[PBE+D3(BJ)] Sn3MgO4 (Amm2), +0.8% biaxial strain parallel to (001): min. optical phonon freq. at Γ (imag. as negative) = 76.32 cm⁻¹, mean clamped-ion dielectric constant = 6.385